Computed values

Sr2PtZn3Ga4 [C222], Al substituting for Zn (5-fold site), 1 in 9 by vdW-DF-cx (remark: doubtful: it includes the strain energy of another functional's geometry) -> substitutional energy 0.10 eV
hexagonal In1 N1 Zr2 [P63/mmc], B_N defect, 1 in 8 by GGA-PBEsol -> substitutional energy 2.26 eV
trigonal Al3 Cu2 [P-3m1], Pd_Cu defect, 1 in 12 by r²SCAN (remark: doubtful) -> substitutional energy -1.71 eV
Nb14WPt [Cmmm], Mo substituting for Nb (site 3 of 6), 1 in 28 by r2SCAN+SOC (remark: doubtful: it includes the strain energy of another functional's geometry) -> substitutional energy -0.19 eV
triclinic Au13 Cu2 [P-1], Zn_Au defect (site 6 of 7), 1 in 26 by r²SCAN -> substitutional energy -0.53 eV
rhombohedral As1 Hf2 P1 [R-3m], Zr_Hf defect, 1 in 32 by MACE-MPA-0 (machine-learned potential) -> substitutional energy -0.29 eV
tetragonal Co2 Ga2 Ir1 Mn2 Ni1 [P-4m2], Fe_Co defect (site 1 of 2), 1 in 8 by r2SCAN+rVV10 -> substitutional energy 0.82 eV
MgPb5SSe5 [P2/m], As substituting for Se (next to 6 Pb), 1 in 10 by rev-vdW-DF2 (remark: doubtful: it includes the strain energy of another functional's geometry) -> substitutional energy 1.52 eV
ilmenite-type calcium stannate, Y_Ca defect, 1 in 8 by HSE (remark: doubtful: it includes the strain energy of another functional's geometry) -> substitutional energy 0.33 eV
tetragonal Al2 As7 In5 [I-4m2], Hg_In defect (site 1 of 3), 1 in 10 by r²SCAN -> substitutional energy 1.50 eV
chalcopyrite magnesium silicon arsenide, Se_Si defect, 1 in 8 by HSE (remark: doubtful: it includes the strain energy of another functional's geometry) -> substitutional energy 2.44 eV
orthorhombic Ge5 Sn1 [Pmm2], Sb_Ge defect (site 4 of 7), 1 in 20 by r2SCAN-L (remark: doubtful: it includes the strain energy of another functional's geometry) -> substitutional energy 0.67 eV
trigonal In3 Pt2 [P-3m1], Ru_In defect (6-fold site), 1 in 18 by r²SCAN (remark: doubtful: it includes the strain energy of another functional's geometry) -> substitutional energy 2.68 eV
Ca2Pd3Si [R-3m], Ga substituting for Si, 1 in 4 by r²SCAN -> substitutional energy 0.03 eV
In2PAs [R3m], Si substituting for P (site 1 of 4), 1 in 12 by DFT-LDA (remark: doubtful: it includes the strain energy of another functional's geometry) -> substitutional energy 1.51 eV
CaPtSi [P213], Sn substituting for Si, 1 in 16 by HSE -> substitutional energy 0.82 eV